First-principles data

HISS predicts that a (110)-oriented surface of CsCl-type PdCa (14.7 Å thick) has a calculated energy gap of 0.00 eV.
HISS gives the titanium niobium germanide TiNbGe (space group P4/nmm) a calculated energy gap of 0.00 eV.
SCAN predicts that an isolated sheet of ordered Hf<sub>0.5</sub>Zr<sub>0.5</sub>S<sub>3</sub> has a calculated energy gap of 1.45 eV.
SCAN predicts that SnCu<sub>2</sub>SeTe<sub>2</sub> (space group Cmc2<sub>1</sub>) has a calculated energy gap of 0.00 eV.
HSE06 gives FrLuS2 (space group R-3m) a calculated energy gap of 2.99 eV.
HISS gives a (100)-oriented surface of tungsten tantalum arsenide WTaAs<sub>3</sub> (space group C2/m) (11.0 Å thick) a calculated energy gap of 0.00 eV.
HSE06 predicts that a thin (10-10)-oriented layer of titanium bismuth phosphide Ti<sub>6</sub>Bi<sub>2</sub>P (ca. 12 Å thick, in the ordered crystal's own setting, outermost Ti sites occupied by Zr) has a calculated energy gap of 0.00 eV.
PBEsol+DMFT gives a (010)-oriented surface of titanium vanadium carbide TiV<sub>2</sub>C<sub>2</sub> (space group Immm) (4.0 Å thick) a calculated energy gap of 0.00 eV.
PBEsol gives the Co-Ga-Al compound Co<sub>3</sub>GaAl<sub>2</sub> (space group P4/mmm) a calculated energy gap of 0.00 eV.
HSE06 predicts that KHSe3 (space group P-1) has a calculated energy gap of 1.53 eV.
HSE06 gives Pt<sub>3</sub>S<sub>2</sub>Se<sub>2</sub>Te<sub>2</sub> (space group Cm) a calculated energy gap of 0.00 eV.
HSE06 gives Cd<sub>8</sub>Rb<sub>3</sub>KCs<sub>4</sub>Sb<sub>4</sub>As<sub>4</sub> (space group P1) a calculated energy gap of 0.52 eV.
r²SCAN+D4 predicts that a (110)-oriented surface of cesium oxide CsO (space group Cmce) (10.6 Å thick) has a calculated energy gap of 1.60 eV.
evGW@r²SCAN predicts that Ga<sub>2</sub>Al<sub>2</sub>PAs<sub>2</sub>Sb (space group P1) has a calculated energy gap of 1.70 eV.
rev-vdW-DF2 predicts that the (11-20) surface of V4InC2As (space group P-6m2) (7.6 Å film) has a calculated energy gap of 0.00 eV.
HSE06+D3(BJ) predicts that W<sub>2</sub>NbS<sub>5</sub>Te (space group Cm) has a calculated energy gap of 0.00 eV.